Task: estimate the WC result for Mn₂SiTeO₇ (space group Cm, No. 8) (ε_biax = -0.8% in the (001) plane).
Answer: largest spin moment on one atom 3.594 μB

Task: estimate the DFT-PBEsol result for In2AlGaO6 (space group Cm) (+1.5% biaxial strain in the (001) plane, other dimensions held).
Answer: electron effective mass 0.24 m_e

Task: estimate the r2SCAN+rVV10 result for ordered Cs₂Hg₀.₅Cd₀.₅Te (space group R-3m, No. 166) (ε_biax = +2% in the (0001) plane).
Answer: theoretical smallest direct gap 2.038 eV

Task: estimate the DFT-PBEsol result for Ti₃V₂N₅ (space group R-3m, No. 166) (at 5 GPa) (remark: doubtful).
Answer: density of states within about 0.2 eV of the Fermi level 0.483 states/eV per atom

Task: estimate the DFT-PBE result for Ta2AsP (space group Imm2) (+2.25% uniaxial strain along [100]).
Answer: energy relative to the unstrained cell 5.921 meV/atom and uniaxial stress, positive in tension 5.093 GPa

Task: estimate the vdW-DF-cx result for K3LaI6 (space group Fm-3m).
Answer: formation energy -1.77 eV/atom

Q: What does DFT (LDA) give for Hg2ZnTe3 (space group Imm2) (+0.75% biaxial strain in the (010) plane)?
A: The lowest optical phonon at the zone centre (negative if imaginary) is 25.24 cm⁻¹.

Task: estimate the DFT (r2SCAN) result for ordered Al₀.₅Ga₀.₅N (space group R-3m, No. 166).
Answer: static dielectric constant 28.9

Task: estimate the RPBE result for Sc5InN6 (space group C2/m) (remark: doubtful: it includes the strain energy of another functional's geometry).
Answer: formation energy -1.32 eV/atom

Task: estimate the HSE06@PBE result for a 2D sheet of InTeI (uniaxial Δa/a_0 = +3%, with a the shortest lattice vector).
Answer: electron affinity 4.16 eV

Task: estimate the DFT (r2SCAN) result for ordered ZnS₀.₅Se₀.₅ (space group P3m1, No. 156) (+3% [11-20] uniaxial strain).
Answer: electron effective mass 0.16 m_e

Q: What does DFT-PBEsol give for Hf2Ag (space group I4/mmm) (+1.5% biaxial strain in the (001) plane)?
A: The lowest optical phonon at the zone centre (negative if imaginary) is 109.7 cm⁻¹.

Q: What does optB86b-vdW give for spinel V₃O₄ (at the lattice parameters of Fe₃O₄)?
A: The magnetic moment is 0.27 μB/atom.

Task: estimate the DFT-PBEsol result for CuCoS2 (space group R-3m) (remark: doubtful: the gap is so narrow that the bands may be inverted).
Answer: electron effective mass 0.42 m_e

Q: What does DFT (r2SCAN) give for ordered Zn₂Ge₀.₅Si₀.₅O₄ (space group I-4, No. 82) (+2% [110] uniaxial strain)?
A: The energy relative to the unstrained cell is 1.699 meV/atom and the uniaxial stress, positive in tension is 2.374 GPa.

Task: estimate the DFT-PBEsol result for Ti₄AlC₂Sn (space group P-6m2, No. 187).
Answer: density of states within about 0.2 eV of the Fermi level 0.351 states/eV per atom